Calculated properties

formula & space group & case & functional & substitutional energy [eV] \\
\hline
Bi2Sb4S2Te7 & P3m1, #156 & tellurium-site selenium (site 5 of 7), substituted fraction x = 1/21 & SevenNet-0+D3(BJ) (machine-learned potential) & -0.30 \\